DFT results

rhombohedral NiPtCl6 (R-3); r²SCAN; net magnetic moment μ 0.25 Bohr magnetons per atom